In experiments on CO2 (solid, Pa-3), the refractive index is 1.41 (at 589 nm). CO2 (carbon dioxide) in P2_1/c, no. 14 was studied in r2SCAN meta-GGA, where its minimum optical phonon frequency ω_min at the Γ point (imaginary modes negative) equals -213.8 cm⁻¹, its mean electronic dielectric constant ε_∞ equals 3.279 and its direction-averaged n(0) equals 1.811.

Within MACE-MPA-0 (machine-learned potential), Fe4Ni5 in I4/mmm, no. 139 is found to have a minimum optical phonon frequency ω_min at the Γ point (imaginary modes negative) of 148.4 cm⁻¹.

TiIr2 in Pnma, no. 62 was studied in PET-MAD-S 1.6 (machine-learned potential), where its minimum optical phonon frequency ω_min at the Γ point (imaginary modes negative) equals 62.05 cm⁻¹.

Within MACE-MPA-0 (machine-learned potential), Sr5N2Se2 in C2/m is found to have a minimum optical phonon frequency ω_min at the Γ point (imaginary modes negative) of 35.00 cm⁻¹.

Li4UO5 in I4/m, no. 87 was studied in r2SCAN meta-GGA, where its minimum optical phonon frequency ω_min at the Γ point (imaginary modes negative) equals 182.0 cm⁻¹, its mean electronic dielectric constant ε_∞ equals 3.966, its direction-averaged n(0) equals 1.992 and its birefringence (n_e − n_o) equals 0.061.

Within PET-OMAD-S (machine-learned potential), W5Sb4 in I4/m, no. 87 is found to have a minimum optical phonon frequency ω_min at the Γ point (imaginary modes negative) of 79.01 cm⁻¹.

Within r2SCAN+D3(BJ), C14H14N4O6 in P-1, no. 2 (at p = 1.5 GPa) is found to have a minimum optical phonon frequency ω_min at the Γ point (imaginary modes negative) of 50.25 cm⁻¹.

Within HSE06 hybrid DFT, Ba4BiO6 in R-3c, no. 167 is found to have a minimum optical phonon frequency ω_min at the Γ point (imaginary modes negative) of -522.5 cm⁻¹.

Within DFT (PBEsol), Pd4Ag2ZnCd in P4/mmm, no. 123 is found to have a minimum optical phonon frequency ω_min at the Γ point (imaginary modes negative) of 84.46 cm⁻¹.

Within DFT (PBEsol), MnPd3Ni4 in I4/mmm, no. 139 is found to have a minimum optical phonon frequency ω_min at the Γ point (imaginary modes negative) of 120.0 cm⁻¹.

Within DFT (PBEsol), SnSi2O6 in C2, no. 5 (in the unit cell of Si2GeO6) is found to have a minimum optical phonon frequency ω_min at the Γ point (imaginary modes negative) of 120.5 cm⁻¹, a mean electronic dielectric constant ε_∞ of 2.967 and a direction-averaged n(0) of 1.723.

Within PET-OMat-S (machine-learned potential), Ru2Ge3 in C2/c, no. 15 is found to have a minimum optical phonon frequency ω_min at the Γ point (imaginary modes negative) of 82.79 cm⁻¹.